According to PBE0@PBE, a freestanding sheet of indium monosulfide (InS) (bilayer, 180° twist, S above a hollow site) has a theoretical lowest direct bandgap of 2.738 eV.

According to HSE06+D3(BJ), a freestanding sheet of Bi2SSe2 has a theoretical lowest direct bandgap of 1.791 eV.

At the HSEsol level, a freestanding sheet of tin disulfide (SnS2) (parallel bilayer, S-on-S stacking) shows a theoretical lowest direct bandgap of 2.522 eV.

According to rev-vdW-DF2, a sheet of GeSc2Se2Te2 has a theoretical lowest direct bandgap of 0.643 eV.

According to HSE06+D3(BJ), a freestanding sheet of bismuth sulfide (Bi2S3) (two monolayers in the same orientation, sulfur above bismuth) has a theoretical lowest direct bandgap of 1.422 eV.

At the HSE03 level, a freestanding sheet of SnSiCS (two monolayers in the same orientation, tin above sulfur) (remark: doubtful: the gap is so narrow that the bands may be crossed or inverted) shows a theoretical lowest direct bandgap of 0.382 eV.

At the HSE03 level, a freestanding sheet of copper(I) iodide (CuI) (bilayer, 180° twist, I above a hollow site) shows a theoretical lowest direct bandgap of 2.888 eV.

According to PBE+D3(BJ), a sheet of InSbSeTe2 (two layers, turned 180°, Te over In) (remark: doubtful: the gap is so narrow that the bands may be crossed or inverted) has a theoretical lowest direct bandgap of 0.246 eV.

According to r2SCAN+D3(BJ), a sheet of Bi2Te3 (two layers, turned 180°, Te over Te) has a theoretical lowest direct bandgap of 1.210 eV.

At the PBEsol+D3 level, a freestanding sheet of SbBiSeTe2 shows a theoretical lowest direct bandgap of 1.012 eV.

According to LDA, a freestanding sheet of LuTlPI (two monolayers in the same orientation, thallium above iodine) has a theoretical lowest direct bandgap of 1.937 eV.

According to LDA (VWN), a sheet of CdCl2 (two layers, parallel, Cl over Cl) has a theoretical lowest direct bandgap of 3.567 eV.

According to HSE06, a sheet of ScSbTe3 (two layers, turned 180°, Te over Te) (remark: doubtful: the step to a band edge, which was taken from another method's bands, may not hold here) has a theoretical lowest direct bandgap of 0.350 eV.

According to LDA (VWN), a freestanding sheet of MoSeTe (two monolayers stacked with a 180° twist, selenium above molybdenum) has a theoretical lowest direct bandgap of 0.873 eV.

At the PBE+D3(BJ) level, a sheet of ZrSSe (two layers, turned 180°, S over S) shows a theoretical lowest direct bandgap of 1.197 eV.

According to PBE+D4, a freestanding sheet of ordered In0.5Ga0.5Te (bilayer, 180° twist, Te above a hollow site) has a theoretical lowest direct bandgap of 0.855 eV.

At the LDA (VWN) level, a freestanding sheet of PtSeTe shows a theoretical lowest direct bandgap of 1.230 eV.

At the LDA level, a freestanding sheet of BiSbSe2Te (two monolayers in the same orientation, selenium above tellurium) shows a theoretical lowest direct bandgap of 0.542 eV.

According to PBE+D3(BJ), a freestanding sheet of platinum dioxide (PtO2) (untwisted bilayer, O over a subsurface O site of the other layer) has a theoretical lowest direct bandgap of 2.018 eV.

According to PBE+D3(BJ), a freestanding sheet of ordered GaSe0.5S0.5 has a theoretical lowest direct bandgap of 2.332 eV.

According to HSE06@PBE, a freestanding sheet of WSeTe (two monolayers in the same orientation, tellurium above selenium) has a theoretical lowest direct bandgap of 1.445 eV.

At the HSE03 level, a freestanding sheet of AsSbSe2Te shows a theoretical lowest direct bandgap of 1.153 eV.

According to LDA, a freestanding sheet of Y2Te2Se (double layer, interlayer rotation 180°, Te–Te eclipsed across the interface) has a theoretical lowest direct bandgap of 1.270 eV.

At the PBE+D3(BJ) level, a freestanding sheet of ordered In0.5Ga0.5S0.5Se0.5 shows a theoretical lowest direct bandgap of 2.008 eV.